Computed values

We ran GGA-PBEsol on hexagonal YAlO3 in P63/mmc (-1.6% uniaxial strain along [1-100]) and found that its electron effective mass is 0.40 electron masses.
We ran r2SCAN meta-GGA on TiZrO4 in R-3m, No. 166 (at 10 GPa) (remark: doubtful) and found that its electron effective mass is 1.91 electron masses.
We ran PBE+D3(BJ) on Sb2Se3 in Pnma, No. 62 and found that its electron effective mass is 0.17 electron masses. Measurements on Sb2Se3 (Pnma) find an electron mass of 2.2 m_e.
We ran GGA-PBE on Ge3SnO8 in C2/m, No. 12 and found that its electron effective mass is 0.19 electron masses.
When Cd2Zn4S3Te3 in Cm, No. 8 (+3% (001) biaxial strain, out-of-plane dimension fixed) is calculated with GGA-PBE, the electron effective mass is 0.08 electron masses.
When rhombohedral CsGeBr3 in R3m, No. 160 is calculated with r²SCAN+D3(BJ), the electron effective mass is 0.14 electron masses.
When α-CsPbBr3 is calculated with DFT-LDA, the electron effective mass is 0.16 electron masses.
When MgSn2TeO6 in Fm-3m, No. 225 is calculated with TPSS, the electron effective mass is 0.49 electron masses.
We ran GGA-PBEsol on Pb2HfSnO6 in P4/mmm, No. 123 and found that its electron effective mass is 0.28 electron masses.
When Ga2AlAs3 in Imm2 (-0.8% uniaxial strain along [010]) is calculated with GGA-PBE, the electron effective mass is 0.05 electron masses.
When YGaAlN3 in Imm2, No. 44 is calculated with GGA-PBE, the electron effective mass is 0.18 electron masses.
When Ba3Ti2SnO9 in P4/mmm, No. 123 (at 12 GPa) is calculated with r2SCAN meta-GGA, the electron effective mass is 0.67 electron masses.